DFT results

Compound	Case	Theory	Remark	Result
disordered RuO2/Ru(0001) with 3.8 OH nm⁻², a stand-in for ruthenium's native oxide	reaction O-H* + Mo(NMe2)4 → O-Mo(NMe2)3* + HNMe2 (Mo(NMe2)4 = tetrakis(dimethylamido)molybdenum), 1.57 nm² cell, gas at 10 Pa	transition-state theory on r2SCAN+rVV10	this method missed its lab check on sticking probabilities; a lower path may exist; one patch of a glass that a learned potential made	log10 of the reverse rate constant in s⁻¹ (250 °C) 10.9; log10 of the reaction probability per collision (250 °C) 0.0
a-HfO2 with a surface OH coverage of 6.7 per nm²	H2O adsorbed on a full inhibitor layer of 1,2,4-triazole (bound by triazole + OH* → C2H2N3* + H2O; 4.2 per nm²), 1.19 nm² cell	HSE06-D3(BJ)//r2SCAN+rVV10	r2SCAN+rVV10 missed its lab check on layers' densities and losses; one patch of a glass that a learned potential made	molecular adsorption energy (negative if bound) -0.82 eV
bare W(110) surface	tetrakis(dimethylamido)molybdenum adsorbed on a full inhibitor layer of aniline (bound by aniline → C6H6N* + ½ H2; 2.7 per nm²), less one molecule per cell,, 1.48 nm² cell, gas at 10 Pa	transition-state theory on optB88-vdW//r2SCAN+rVV10	not checked against measurements; its electronic state is in doubt; with estimated vibrations	log10 of the equilibrium fractional coverage by the intact molecule, ignoring reactions (250 °C) -5.3
β-Si3N4(0001) with 6.0 OH and 6.0 NH per nm²	reaction O-H* + Si(nPr)(OMe)3 → O-Si(nPr)(OMe)2* + MeOH (Si(nPr)(OMe)3 = trimethoxy(propyl)silane), 1.50 nm² cell, gas at 10 Pa	transition-state theory on optB88-vdW//r2SCAN+rVV10	r2SCAN+rVV10 missed its lab check on sticking probabilities; a lower path may exist; the slab has a lower form	Arrhenius activation energy of the reaction from the adsorbed state (250 °C) 1.16 eV; log10 of the rate constant of the reaction from the adsorbed state in s⁻¹ (250 °C) 0.5; log10 of the reverse rate constant in s⁻¹ (250 °C) 2.0; log10 of the reaction probability per collision (250 °C) -8.2
hydroxylated monoclinic ZrO2 (-111) surface with a bridging OH density of 4.5 nm⁻²	bis(acetylacetonato)dicarbonylruthenium adsorbed, 1.33 nm² cell	r2SCAN+rVV10	not checked against measurements; crowded by its periodic images; includes a rearrangement of the surface; the adsorbed molecule has a nearly broken bond	molecular adsorption energy (negative if bound) -2.11 eV
pristine (100) surface of TiN	reaction [C2H5O]* + MoF6 → F* + [C2H5O]MoF5 at a full inhibitor layer of ethanol (bound by EtOH → C2H5O* + ½ H2; 6.7 per nm²), 1.78 nm² cell	rev-vdW-DF2//r2SCAN+rVV10	not checked against measurements; from a constrained structure, not a true saddle; the top may be a constrained point on the way into the layer	transition-state energy (relative to the separated reactants) 0.19 eV
Cu(100) carrying one Cl per two surface atoms in fourfold hollows, c(2×2) ordered	Mo(CO)6 adsorbed, 1.01 nm² cell, gas at 10 Pa	transition-state theory on optB88-vdW//r2SCAN+rVV10	not checked against measurements	log10 of the equilibrium fractional coverage by the intact molecule, ignoring reactions (250 °C) -8.7
alpha-cristobalite SiO2(101) with 4.9 surface hydroxyls per nm² present as single silanols	reaction Ru(PhEt)(Et-chd) → Ru(PhEt)* + Et-chd (with further changes of bonds; Ru(PhEt)(Et-chd) = (1-ethyl-1,4-cyclohexadiene)(ethylbenzene)ruthenium), 1.63 nm² cell, gas at 10 Pa	transition-state theory on ωB97M-V//r2SCAN+rVV10	r2SCAN+rVV10 missed its lab check on sticking probabilities; a lower path may exist; other bonds change too; the saddle covers only part of the step; the saddle may be that of another motion; with estimated vibrations	Arrhenius activation energy of the reaction from the adsorbed state (250 °C) 1.81 eV; log10 of the rate constant of the reaction from the adsorbed state in s⁻¹ (250 °C) -4.7; log10 of the reverse rate constant in s⁻¹ (250 °C) 7.5; log10 of the reaction probability per collision (250 °C) -14.2
Si(100)-(2×1) with one Si–NH2 and one Si–H per dimer and all Si–NH2 sites along the same edge of the row	reaction N-H* + HfCp(NMe2)3 → N-Hf(C5H5)(NMe2)2* + HNMe2 (HfCp(NMe2)3 = (cyclopentadienyl)tris(dimethylamido)hafnium), 1.18 nm² cell, gas at 10 Pa	transition-state theory on HSE06-D3(BJ)//r2SCAN+rVV10	r2SCAN+rVV10 missed its lab check on sticking probabilities	log10 of the net rate per site in s⁻¹, ignoring competing reactions (150 °C) -1.9; log10 of the net rate per site in s⁻¹, ignoring competing reactions (250 °C) -2.5; log10 of the net rate per site in s⁻¹, ignoring competing reactions (350 °C) -2.9; log10 of the net rate per site in s⁻¹, ignoring competing reactions (450 °C) -3.2
bare Ru(0001)	reaction Ru(acac)3 → C15H20O6Ru* + H* (by C-H scission; Ru(acac)3 = tris(acetylacetonato)ruthenium) at a full inhibitor layer of acetic acid (bound by AcOH → C2H3O2* + ½ H2; 7.6 per nm²), less one molecule per cell,, 1.57 nm² cell, gas at 10 Pa	transition-state theory on optB88-vdW//r2SCAN+rVV10	not checked against measurements; with estimated vibrations	Arrhenius activation energy of the reaction from the adsorbed state (250 °C) 1.29 eV; log10 of the rate constant of the reaction from the adsorbed state in s⁻¹ (250 °C) -3.4; log10 of the reverse rate constant in s⁻¹ (250 °C) 9.8; log10 of the reaction probability per collision (250 °C) -10.8
O-precovered Mo(110) (θ = 0.5 ML, threefold hollows, 2×1 structure)	HfCl4 adsorbed on a full inhibitor layer of (dimethylamino)trimethylsilane (bound by SiMe3(NMe2) → SiC3H9* + C2H6N*; 1.1 per nm²), less one molecule per cell,, 1.82 nm² cell	optB88-vdW//r2SCAN+rVV10	not checked against measurements	molecular adsorption energy (negative if bound) -2.33 eV
amorphous MoO3 with 4.1 OH per nm² (a model of molybdenum's native oxide), carrying the product of O-H* + MoO2(acac)2 → O-MoO2(acac)* + Hacac	reaction MoO2(acac)* + H2 → (MoO2(acac)·H2)* (with its H-H bond parted), 1.46 nm² cell	optB88-vdW//r2SCAN+rVV10	not checked against measurements; one patch of a glass that a learned potential made; the precursor's own reaction is doubtful	reaction energy (from the separated reactants to the adsorbed products) 0.04 eV
a-TiO2 with a surface OH coverage of 4.1 per nm²	reaction O-[C3H9Si]* + TiCl4 → O-TiCl3* + [C3H9Si]Cl at a full inhibitor layer of (dimethylamino)trimethylsilane (bound by SiMe3(NMe2) + H* → SiC3H9* + C2H7N; 3.4 per nm²), less one molecule per cell,, 1.46 nm² cell	ωB97M-V//r2SCAN+rVV10	not checked against measurements; one patch of a glass that a learned potential made	transition-state energy (relative to the separated reactants) 0.16 eV; activation barrier (from the adsorbed state) 1.32 eV; reaction energy (from the separated reactants to the adsorbed products) -0.28 eV; reaction energy (from the separated reactants to the separated products) -0.16 eV
amorphous WO3 surface bearing 4.1 OH groups per square nanometer, a model of the native oxide on W metal	reaction O-H* + MoCl5 → O-MoCl4* + HCl at a full inhibitor layer of trimethoxy(propyl)silane (bound by Si(nPr)(OMe)3 + H* → SiC5H13O2* + CH4O; 2.0 per nm²), less one molecule per cell,, 1.46 nm² cell, gas at 10 Pa	transition-state theory on HSE06-D3(BJ)//r2SCAN+rVV10	not checked against measurements; from a constrained structure, not a true saddle; its electronic state is in doubt; one patch of a glass that a learned potential made; with estimated vibrations	Arrhenius activation energy of the reaction from the adsorbed state (400 °C) 1.00 eV; log10 of the rate constant of the reaction from the adsorbed state in s⁻¹ (400 °C) 5.7; log10 of the reaction probability per collision (400 °C) -4.3
a-Al2O3 with a surface OH coverage of 7.2 per nm²	trimethylindium adsorbed on a full inhibitor layer of aniline (bound by aniline + OH* → C6H6N* + H2O; 4.5 per nm²), 1.11 nm² cell	transition-state theory on optB88-vdW//r2SCAN+rVV10	not checked against measurements; one patch of a glass that a learned potential made; the slab has a lower form; with estimated vibrations	Arrhenius activation energy of molecular desorption (250 °C) 0.44 eV; log10 of the rate constant of molecular desorption in s⁻¹ (150 °C) 11.0; log10 of the rate constant of molecular desorption in s⁻¹ (250 °C) 12.1; log10 of the rate constant of molecular desorption in s⁻¹ (350 °C) 12.7
NiSi(010) without adsorbates, in the Pnma convention that takes b as the shortest axis	reaction HfCp(NMe2)3 → Hf(NMe2)3* + C5H5* (with further changes of bonds; HfCp(NMe2)3 = (cyclopentadienyl)tris(dimethylamido)hafnium), 1.13 nm² cell, gas at 10 Pa	transition-state theory on rev-vdW-DF2//r2SCAN+rVV10	this method missed its lab check on sticking probabilities; a lower path may exist; crowded by its periodic images; other bonds change too; the product can fall back, so it assumes a further step that takes 1 s; the slab has a lower form; with estimated vibrations	log10 of the net rate per site in s⁻¹, ignoring competing reactions (150 °C) -5.6; log10 of the net rate per site in s⁻¹, ignoring competing reactions (250 °C) -3.9; log10 of the net rate per site in s⁻¹, ignoring competing reactions (350 °C) -5.9; log10 of the net rate per site in s⁻¹, ignoring competing reactions (450 °C) -7.9
bare CoSi2(111), ending in a Si-Co-Si trilayer	reaction Ru(tmm)(CO)3 → Ru(tmm)(CO)2* + CO* (Ru(tmm)(CO)3 = tricarbonyl(trimethylenemethane)ruthenium) at a full inhibitor layer of aniline (bound by aniline → C6H6N* + H*; 3.6 per nm²), 1.10 nm² cell, gas at 10 Pa	transition-state theory on r2SCAN+rVV10	not checked against measurements; a structure isn't fully relaxed; an upper limit; from a constrained structure, not a true saddle; the final products' energy is unknown; the true top may be higher; with estimated vibrations	log10 of the net rate per site in s⁻¹, ignoring competing reactions (150 °C) -20.1; log10 of the net rate per site in s⁻¹, ignoring competing reactions (250 °C) -16.9; log10 of the net rate per site in s⁻¹, ignoring competing reactions (350 °C) -14.6
Si0.5Ge0.5(100) with OH on the Si end and H on the Ge end of each dimer, placed on alternate sides of the row	bis(ethylcyclopentadienyl)ruthenium adsorbed on a full inhibitor layer of (dimethylamino)trimethylsilane (bound by SiMe3(NMe2) + H* → SiC3H9* + C2H7N; 3.3 per nm²), less one molecule per cell,, 1.22 nm² cell	optB88-vdW//r2SCAN+rVV10	not checked against measurements; one random arrangement of the alloy	molecular adsorption energy (negative if bound) -1.23 eV
Co native oxide surface model: wurtzite CoO(0001), 5.7 OH/nm², all bridging	reaction O-H* + MoO2Cl2 → O-MoO2Cl* + HCl at a full inhibitor layer of acetylacetone (enol) (bound by Hacac + OH* → C5H7O2* + H2O; 2.8 per nm²), less one molecule per cell,, 1.40 nm² cell, gas at 10 Pa	transition-state theory on rev-vdW-DF2//r2SCAN+rVV10	not checked against measurements; other bonds change too; this method nearly closes the oxide's gap; with estimated vibrations	Arrhenius activation energy of desorption of the gaseous product (400 °C) 0.47 eV; log10 of the rate constant of desorption of the gaseous product in s⁻¹ (400 °C) 12.7
Cu2O(100) with 5.6×10¹⁴ cm⁻² bridging OH (copper native oxide model)	reaction O-[C6H11]* + HfCl4 → O-HfCl3* + [C6H11]Cl at a full inhibitor layer of 3-hexyne (bound by hexyne + H* → C6H11*; 2.8 per nm²), 1.43 nm² cell, gas at 10 Pa	transition-state theory on optB88-vdW//r2SCAN+rVV10	not checked against measurements; a higher saddle may lie on the way; an unconfirmed saddle; other bonds change too; the separated products may be too high; with estimated vibrations	log10 of the net rate per site in s⁻¹, ignoring competing reactions (150 °C) -24.7; log10 of the net rate per site in s⁻¹, ignoring competing reactions (250 °C) -20.2; log10 of the net rate per site in s⁻¹, ignoring competing reactions (350 °C) -17.2